Computed values

- LaAsTe [Pnma]: r2SCAN+rVV10 centroid of the La-projected phonon DOS 114 1/cm, centroid of the As-projected phonon DOS 138 1/cm, centroid of the Te-projected phonon DOS 103 1/cm
- SrMg2N2 [#164]: r2SCAN meta-GGA centroid of the Sr-projected phonon DOS 137 1/cm, centroid of the Mg-projected phonon DOS 324 1/cm, centroid of the N-projected phonon DOS 411 1/cm
- Ca2BiO2(AsO4) [#36]: r2SCAN meta-GGA centroid of the Ca-projected phonon DOS 213 1/cm, centroid of the Bi-projected phonon DOS 115 1/cm, centroid of the As-projected phonon DOS 324 1/cm, centroid of the O-projected phonon DOS 418 1/cm
- Gd3NCl6 [P-1]: r2SCAN meta-GGA centroid of the Gd-projected phonon DOS 114 1/cm, centroid of the N-projected phonon DOS 484 1/cm, centroid of the Cl-projected phonon DOS 163 1/cm